Calculated properties

- Mo$_3$Ru (Pm$\bar{3}$n, #223): r²SCAN net spin moment 0.00 Bohr magnetons per atom
- triclinic CaSi$_2$O$_5$: r²SCAN net spin moment 0.00 Bohr magnetons per atom
- Lu$_2$RuCu$_3$Si$_4$ (P$\bar{4}$m2, #115): r²SCAN net spin moment 0.00 Bohr magnetons per atom
- SrSbSe$_2$F (P4/nmm, #129): optB86b-vdW net spin moment 0.00 Bohr magnetons per atom
- Ag$_2$BeSiSe$_4$ (I$\bar{4}$, #82): r²SCAN+rVV10 net spin moment 0.00 Bohr magnetons per atom
- Co$_3$Al$_2$Si (P$\bar{3}$m1, #164): r²SCAN net spin moment 0.25 Bohr magnetons per atom
- NaZr$_3$Te$_6$ (P$\bar{3}$1m, #162): r²SCAN net spin moment 0.00 Bohr magnetons per atom
- TaCoCa2O6 (P21/m): r²SCAN net spin moment 0.00 Bohr magnetons per atom
- ScNiBC (P4/nmm, #129): r²SCAN net spin moment 0.00 Bohr magnetons per atom
- rutile niobium dioxide: r²SCAN net spin moment 0.00 Bohr magnetons per atom
- Rb$_3$Li$_2$Sn$_9$ (Immm, #71): r²SCAN net spin moment 0.00 Bohr magnetons per atom
- Tm$_3$Ni$_3$Al (Cmcm, #63): r²SCAN (remark: 4f moments left out) net spin moment 0.00 Bohr magnetons per atom
- HfBi (Cmcm, #63): vdW-DF-cx net spin moment 0.00 Bohr magnetons per atom
- CaPr2 (P63/mmc): r²SCAN (remark: 4f moments left out) net spin moment 0.05 Bohr magnetons per atom
- Ca$_3$CdO$_4$ (Pmmn, #59): r²SCAN net spin moment 0.00 Bohr magnetons per atom
- Ba$_6$Bi$_3$O$_2$ (I4/mmm, #139): r²SCAN+rVV10 net spin moment 0.00 Bohr magnetons per atom